First-principles data

Formula  Symmetry  Functional  Result  observed
Na₂Ni₃O₅  #2  r²SCAN+U  mass per unit volume 5.20 g/cm^3; energy above the lowest-energy combination of other phases 109 meV atom⁻¹  -
A-site-ordered perovskite YMn₃Al₄O₁₂  -  r²SCAN+U  mass per unit volume 4.98 g/cm^3; energy above the lowest-energy combination of other phases 3 meV atom⁻¹  -
hexagonal pentatitanium trisilicide  -  DFT (r2SCAN)  mass per unit volume 4.38 g/cm^3; energy above the lowest-energy combination of other phases -38 meV atom⁻¹; energy of cohesion 5.47 eV atom⁻¹; density of states at the Fermi level 0.49 per eV per atom  density 4.3 g/cm³
SrZrP₂  #166  DFT (r2SCAN)  mass per unit volume 4.32 g/cm^3; energy above the lowest-energy combination of other phases -28 meV atom⁻¹; energy of cohesion 5.00 eV atom⁻¹; density of states at the Fermi level 0.10 per eV per atom  -
Cs₂ZrSe₃  #63  r²SCAN+rVV10  mass per unit volume 4.47 g/cm^3; energy above the lowest-energy combination of other phases -83 meV atom⁻¹; energy of cohesion 4.25 eV atom⁻¹  -
ThGe  Fm-3m  DFT (r2SCAN)  mass per unit volume 8.95 g/cm^3; energy of cohesion 5.81 eV atom⁻¹; density of states at the Fermi level 0.234 per eV per atom  density 9.17 g/cm³ (theoretical)
Ti₃Sn  #221  DFT-PBEsol  mass per unit volume 6.26 g/cm^3; energy above the lowest-energy combination of other phases 39 meV atom⁻¹; density of states at the Fermi level 1.30 per eV per atom  Ti3Sn (P63/mmc): density 6 g/cm³
CaSb₂F₈  #1  r²SCAN+rVV10  mass per unit volume 4.64 g/cm^3; energy of cohesion 4.31 eV atom⁻¹  -
CoMnN₂  #166  DFT (r2SCAN)  mass per unit volume 6.99 g/cm^3; energy above the lowest-energy combination of other phases 143 meV atom⁻¹; energy of cohesion 4.54 eV atom⁻¹; density of states at the Fermi level 0.35 per eV per atom  -
InTi₄N₃  #194  DFT (r2SCAN)  mass per unit volume 6.12 g/cm^3; energy above the lowest-energy combination of other phases -14 meV atom⁻¹; energy of cohesion 6.03 eV atom⁻¹; density of states at the Fermi level 0.23 per eV per atom  -
Ag₃ZrF₇  #8  DFT (r2SCAN)  mass per unit volume 5.69 g/cm^3; energy above the lowest-energy combination of other phases 15 meV atom⁻¹; energy of cohesion 4.33 eV atom⁻¹  -
Mg3HgS4  P-43m  DFT (r2SCAN)  mass per unit volume 3.57 g/cm^3; energy above the lowest-energy combination of other phases 32 meV atom⁻¹; energy of cohesion 3.45 eV atom⁻¹  -